DFT results

Formula	Functional	Remark	Binding energy for neutral pair from neutral constituents (energy cost of separating the pair) [eV]
vacancy–adatom pair (V_W with an adjacent H adatom) in isolated single-layer 2H-WSe2	HSE	not checked against measurements	2.36
Cr on W's site beside a vacancy of S in free-standing monolayer 2H-WS2	r2SCAN+rVV10	not checked against measurements	0.16
double N substitution at adjacent upper and lower S sites of an isolated 2H-MoS2 monolayer	rev-vdW-DF2	not checked against measurements	0.26